Simulation summary

MgAl2S4 in R-3m, #166
functional: r2SCAN+rVV10 shifted to the HSE06 gap
long-wavelength refractive index: 2.17
high-frequency dielectric constant: 4.73
optical constant n at 589 nm: 2.25
Δn (long-wavelength limit): 0.054
double refraction for 589 nm light: 0.066
V-number: 23